Crystal	Case	Functional	Remark	Result
amorphous SiO2 with 4.1 OH per nm²	etch step (*O)2SiF2 + H2O(g) → (*O)SiF2(OH) + *OH (H2O breaking the Si-O back bond; once the site has reacted with 1 HF), at a site where one Si atom starts bonded to F at 1.57, F at 1.57, O at 1.61, O at 1.61 Å, 1.45 nm² cell	transition-state theory on rev-vdW-DF2//r2SCAN+rVV10	r2SCAN+rVV10 missed its lab check on barriers; a higher saddle may lie on the way; one patch of a glass that a learned potential made; one site of one small amorphous model; the surface is metastable, as it has a lower form	log10 of the rate of crossing the barrier in s⁻¹ (from the gas at 1 Torr, per free site, 250 °C) -5.6; log10 of the rate of crossing the barrier in s⁻¹ (from the gas at 1 Torr, per free site, 600 °C) -2.5; log10 of the rate constant of crossing the barrier in s⁻¹ (from the adsorbed state, 25 °C) -11.8; log10 of the rate constant of crossing the barrier in s⁻¹ (from the adsorbed state, 250 °C) -1.4; log10 of the rate constant of crossing the barrier in s⁻¹ (from the adsorbed state, 600 °C) 4.2
(111)-oriented silicon with H termination (1 H per surface Si)	reaction Si-H* + SiCl4 → Si-SiCl3* + HCl (ligand exchange on a hydrogen-ended surface), slab area 1.15 nm² per cell	transition-state theory on HSE06-D3(BJ)//r2SCAN+rVV10 with a ωB97M-V cluster correction	not checked against measurements	log10 of the rate of crossing the barrier in s⁻¹ (from the gas at 1 Torr, per free site, 100 °C) -32.6; log10 of the rate of crossing the barrier in s⁻¹ (from the gas at 1 Torr, per free site, 200 °C) -25.3; log10 of the rate of crossing the barrier in s⁻¹ (from the gas at 1 Torr, per free site, 300 °C) -20.4; log10 of the rate of crossing the barrier in s⁻¹ (from the gas at 1 Torr, per free site, 400 °C) -17.0; log10 of the rate constant of crossing the barrier in s⁻¹ (from the adsorbed state, 100 °C) -26.1; log10 of the rate constant of crossing the barrier in s⁻¹ (from the adsorbed state, 200 °C) -17.8